LDA gives Pb4SSe2Te [P4/mmm] a calculated gap between filled and empty levels of 0.108 eV.
r²SCAN predicts that Cs2Na4Rb2SSe3 [I4mm] has a hole mass (harmonic mean over directions) of 1.253 m_e and an energy of mixing from CsRbNa2S2 and CsRbNa2Se2 in the P4mm structure of 3.780 meV/atom.